Within r2SCAN+SOC, Zr4V4Ni3Ru (Amm2, orthorhombic) is found to have a magneto-crystalline anisotropy energy density K_MCA of 0.042 MJ/m³ and a magnetocrystalline anisotropy (MCA) of 0.025 meV per magnetic atom. NbFeCoIn (F-43m, cubic) was studied in r2SCAN+SOC, where its magneto-crystalline anisotropy energy density K_MCA equals -0.42 MJ/m³ and its magnetocrystalline anisotropy (MCA) equals -0.077 meV per magnetic atom. Within r2SCAN+rVV10 and r2SCAN, Ag2InGaSe4 (I-4, tetragonal) is found to have a hole polaron effective mass of 0.42 m_0. SrMnIrP2 (I-4m2, tetragonal) was studied in r2SCAN+SOC, where its local orbital moment on Mn for spin quantisation along the c axis equals -0.011 μ_B and its m_orb(Mn) for M ∥ [1 −1 0] equals 0.051 μ_B. Within r2SCAN with HSE06 band edges, Co on Te's site in Na2Te2O5 (C2/c) (site 8f at 0.06 0.5 0.18) (remark: further charges may be stable) is found to have a zero-phonon line for electron capture in charge state 0 of 2.76 eV, a Franck-Condon shift d_FC for capture of an electron by a center of charge 0 of 1.29 eV, an average vibrational quantum for electron capture by a centre of charge 0 of 63 meV, a PL peak position for radiative electron capture by the 0 charge state of 1.47 eV and an emission FWHM at 300 K for electron capture in charge state 0 of 0.73 eV. Within r2SCAN+rVV10, BaYAl (Cmcm, orthorhombic) is found to have an aluminum electric field gradient (V_zz) of -1.20 ×10²¹ V/m², an EFG asymmetry (Al) of 0.27, an absolute value of eQV_zz/h at the aluminum nucleus of 4.26 MHz and a highest zero-field quadrupole resonance frequency of the Al nuclei of 1.26 MHz. Cmc21 Y3GaO6(110) on I4/mmm Bi2O2Te(112) was studied in r2SCAN+rVV10 with HSE06 band edges, where its CBM of Y3GaO6 relative to Bi2O2Te equals 2.76 eV. YCo2Ga2B (P4/mmm, tetragonal) was studied in r2SCAN+SOC, where its local orbital moment on Y for spin quantisation along the c axis equals 0.002 μ_B and its orbital magnetic moment of yttrium with spins along the a axis equals 0.006 μ_B. Within r2SCAN, Ba3Hf2O7 (I4/mmm) is found to have an electron polaron effective mass of 1.6 m_0. Within r2SCAN, cadmium pyrosulfate (P21/c, monoclinic) (T = 300 K) is found to have a 50% quantile of the κ_L-weighted phonon frequency distribution for a 100 nm grain size of 38 cm⁻¹ and a 90% quantile of the κ_L-weighted phonon frequency distribution for a 100 nm grain size of 150 cm⁻¹. Within r2SCAN, GaAl2As3 (Cc, monoclinic) is found to have an rms displacement u_rms of Ga along [100] at T = 298 K of 0.091 Å, an RMS atomic displacement (Ga, b axis, 298 K) of 0.090 Å, a root mean square atomic displacement (Ga, ∥ c, 298 K) of 0.090 Å, an rms displacement u_rms of Al along [100] at T = 298 K of 0.089 Å, an RMS atomic displacement (Al, b axis, 298 K) of 0.089 Å and a root mean square atomic displacement (Al, ∥ c, 298 K) of 0.089 Å. Within r2SCAN, Y4CoIr (C2/c, monoclinic) is found to have an iridium electric field gradient (V_zz) of 14.3 ×10²¹ V/m² and an EFG asymmetry (Ir) of 0.33. Within r2SCAN+rVV10, a chemically disordered alloy of Sn0.875Mn0.125S (Pnma, orthorhombic) (remark: The cell didn't keep the structure that is given, since its atoms moved up to 1.0 Å from their sites and its layers have bonded to each other (one Mn-S contact between them has closed from 3.42 to 2.52 Å), so its values are those of a distorted form) is found to have a net spin magnetization of 0.00 μ_B/atom and a relative excess volume V^E/V_Vegard of 2.1 %. Within r2SCAN, Au-197 Moessbauer spectrometry of Hf3AuCN (P-3m1, trigonal) is found to have a nuclear quadrupole splitting of Au of -5.30 mm/s, a gold electric field gradient (V_zz) of -50.0 ×10²¹ V/m² and an EFG asymmetry (Au) of 0.00. a film of Ni3Sn4(001) (C2/m) on ZnGa2O4(100) (Fd-3m) was studied in r2SCAN+rVV10 (remark: this method failed a lab check: work of separation), where its work of separation equals 1.10 J/m2. Within r2SCAN with HSE06 band edges, a Cl-on-O substitution (Cl_{O}) in barium metasilicate (R-3m, rhombohedral) (Wyckoff site 18h, x = 0.14, y = 0.86, z = 0.56, growth conditions giving the lowest defect formation energy) (remark: further charges may be stable) is found to have an energy of defect formation with the Fermi level at the gap centre of 2.43 eV. Within r2SCAN, Au-197 Moessbauer spectrometry of NiPt8Au2 (C2/m, monoclinic) is found to have a nuclear quadrupole splitting of Au of -0.27 mm/s, a gold electric field gradient (V_zz) of -2.39 ×10²¹ V/m² and an EFG asymmetry (Au) of 0.71. Within HSE06+SOC, p-type transport in Sn4GeTe4Se (R3m, rhombohedral) is found to have a Seebeck coefficient at 600 K and a carrier concentration of 1e+18 cm⁻³ of -11 μV K⁻¹. P-type transport in Bi14Mo5O36 (C2, monoclinic) was studied in HSE06 (remark: The holes are so heavy that they may hop rather than move in bands, which the calculation assumes), where its peak τ-scaled power factor σS²/τ at 300 K equals 3.6 ×10¹⁰ W/(m K² s) and its peak τ-scaled power factor σS²/τ at 600 K equals 4.8 ×10¹⁰ W/(m K² s). Within r2SCAN, CoNiP (F-43m, cubic) is found to have a redness (a*) of 1 and a CIE b* of 8. YTi2In4 (I4/mmm) was studied in r2SCAN (remark: With all its spins parallel, the crystal lies 16 meV per spin above this order in r2SCAN, which is far more than in the model. So its spins don't follow the model, and none of these values can be relied on), where its Néel point equals 150 K, its mean-field ordering temperature equals 329 K, its bandwidth of spin-wave excitations equals 264 meV and its maximum spin-wave velocity equals 17 km/s. BaLa2 (I4/mmm, tetragonal) was studied in r2SCAN, where its net magnetic moment μ equals 0.00 μ_B/atom. Within r2SCAN+rVV10, tricesium monoxide (P63/mcm, hexagonal) is found to have a plasma frequency of 1.35 eV, a √⟨v_F²⟩ of 3.77 ×10⁵ m/s, a product of electrical resistivity ρ and carrier mean free path λ of 108 ×10⁻¹⁶ Ω m², an ω_p,min of 0.74 eV, a plasma frequency along the direction where it is highest of 2.09 eV and a product of resistivity and electron mean free path along the most favourable axis of 48.0 ×10⁻¹⁶ Ω m². Within r2SCAN+SOC, holes in Ba3Pt2ZrO9 (P63/mmc) is found to have a Seebeck coefficient at 300 K and a carrier concentration of 1e+21 cm⁻³ of 146 μV K⁻¹. Within r2SCAN+SOC, TaNi2Se6 (C2/m, monoclinic) is found to have a m_orb(Ni) for M ∥ [3 0 −1] of 0.025 μ_B, a m_orb(Ta) for M ∥ [3 0 −1] of -0.022 μ_B, an orbital contribution to the Ni magnetic moment with spins oriented along [0.27 0 1] of 0.016 μ_B and an orbital contribution to the Ta magnetic moment with spins oriented along [0.27 0 1] of -0.014 μ_B. Within r2SCAN, Mg3Pt3Ga2 (P63/mcm, hexagonal) is found to have a platinum electric field gradient (V_zz) of -8.45 ×10²¹ V/m² and an EFG asymmetry (Pt) of 0.60. Within HSE06+SOC, electrons in the conduction band of Al5C3N (P63mc, hexagonal) is found to have a peak τ-scaled power factor σS²/τ at 300 K of 9.9 ×10¹⁰ W/(m K² s), a peak τ-scaled power factor σS²/τ at 600 K of 28 ×10¹⁰ W/(m K² s) and a peak τ-scaled power factor σS²/τ at 900 K of 45 ×10¹⁰ W/(m K² s). Within r2SCAN with HSE06 band edges, ErAu on β-Ga2O3(100) (remark: this method failed its lab check; 4f levels left out) is found to have an n-type barrier height of 0.07 eV. K3Gd(PO4)2 (P21/m, monoclinic) was studied in r2SCAN+SOC, where its magneto-crystalline anisotropy energy density K_MCA equals 0.073 MJ/m³ and its magnetocrystalline anisotropy (MCA) equals 0.090 meV per magnetic atom. Within r2SCAN+SOC, Ni2RhPt3 (Cmmm, orthorhombic) is found to have a local orbital moment on Rh for spin quantisation along the c axis of 0.075 μ_B and an orbital magnetic moment of rhodium with spins along the a axis of 0.041 μ_B. Cu2CrTe4 (P-42m, tetragonal) was studied in r2SCAN+SOC, where its local orbital moment on Te for spin quantisation along the c axis equals 0.027 μ_B and its orbital magnetic moment of tellurium with spins along the a axis equals 0.018 μ_B. Within HSE06+SOC, LaSiP3 (P21/c, monoclinic) is found to have an intrinsic carrier conc. (T = 600 K) of 5.1e+14 cm⁻³.